Computed values

| Crystal | Symmetry | Case | Theory | Result |
|---|---|---|---|---|
| ordered AgInSe<sub>0.5</sub>S<sub>1.5</sub> | C2 | H<sub>i</sub> center | r2SCAN+rVV10 with HSE06 band edges | (0/+) donor level above the valence band 1.33 eV; donor ionization energy (0/+) 0.02 eV |
| Ca2Ge | Fm-3m | Ca vacancy | hybrid DFT (HSE06) | (2−/−) double acceptor level above the valence band 0.59 eV; (2−/−) double acceptor level below the conduction band 0.44 eV |